Calculated properties

When interstitial O at the coincidence interface of Al3Sc(111) with O-terminated α-quartz SiO2(0001) (areal solute density 1/0.87 nm⁻², commensurate 3:4 surface cells, θ = 30°, ε(SiO2) = 1.7%, 1.7%) is calculated with RPBE (remark: not checked against measurements; an idealized interface, with no sites tried inside the SiO2; the partner has distorted; may depend strongly on the coverage; a lower structure may exist), the interstitial segregation energy from bulk Al3Sc at the lowest-energy segregation site (negative if exothermic) is -2.29 eV.